DFT results

[DFT-PBEsol] α-cristobalite SiO2(101) with 4.9 single silanols per nm², band of the antisymmetric Si-O stretch of O bonded to two Si (one mode per cell) at the reacting site after the step O-SiH2I* + H2O → O-SiH2(OH)* + HI (earlier: SiH2I2 binds at O-H and loses I as HI), 1.6 nm² cell (remark: not checked against measurements; the product may have lower forms; rough, from few k-points): in-plane infrared intensity I_x + I_y per cell = 100 km/mol
[rev-vdW-DF2] Si(110) with a full monolayer of H in on-top sites, band of the antisymmetric Mo-O stretch of O bonded to Mo (one mode per cell) at the reacting site after the step Si-H* + MoO2Cl2 → Si-MoO2Cl* + HCl, 1.3 nm² cell (remark: not checked against measurements; the product may have lower forms): I_IR per cell (E ⊥ surface) = 2.1 km/mol